First-principles data

Q: What does r2SCAN on r2SCAN+rVV10 geometries give for an unsupported (100) nanosheet comprising 12 cationic layers of t-ZrO2 (P42/nmc) (Miller indices referred to a 3.6 × 3.6 × 5.2 Å cell, clean surface) (remark: not checked against measurements)?
A: The surface formation energy (mean of both faces) is 1.38 J/m^2, the total energy relative to the bulk m-phase (P21/c) is 347.4 meV per cation, the parent-crystal ΔE vs. bulk monoclinic (P21/c) is 79.8 meV per cation and the absolute vacuum-level difference between the two surfaces is 0.01 eV.

Task: estimate the PBEsol on r2SCAN+rVV10 geometries result for a free-standing (112) film of 8 cation layers cut from tetragonal (P42/nmc) Hf0.5Zr0.5O2 (indexed on a 3.6 × 3.6 × 5.2 Å cell, Hf and Zr in alternate planes, with 1 × (3 O replaced by 2 N) on each face per 37 Å² cell) (remark: not checked against measurements; it may have no barrier to the lower form; only metastable).
Answer: surface formation energy (mean of both faces, relative to the crystal and free NH3 and H2O at 0 K) 3.32 J/m^2, total energy referenced to the monoclinic (P21/c) bulk crystal and isolated NH3 and H2O at T = 0 K 1056.3 meV per cation and absolute vacuum-level difference between the two surfaces 0.07 eV